We ran r2SCAN meta-GGA on Y2NiGe (space group No. 11) and found that its interband ε2 (0.5 eV) is 25, its interband ε2 (0.75 eV) is 26, its interband ε2 (1 eV) is 38, its interband ε2 (1.25 eV) is 27, its interband ε2 (1.5 eV) is 22 and its interband ε2 (2 eV) is 18.
We ran r2SCAN meta-GGA on Mg2PdBi2 (space group No. 72) and found that its interband ε2 (3 eV) is 16 and its interband ε2 (5 eV) is 7.1.
We ran r2SCAN meta-GGA on Ba3AlGe3 (space group No. 44) and found that its interband ε2 (0.5 eV) is 22, its interband ε2 (0.75 eV) is 17, its interband ε2 (1 eV) is 12, its interband ε2 (1.25 eV) is 9.9, its interband ε2 (1.5 eV) is 8.9 and its interband ε2 (2 eV) is 11.
When RuIrGe2 (space group No. 26) is calculated with r2SCAN meta-GGA, the interband ε2 (3 eV) is 17 and the interband ε2 (5 eV) is 13.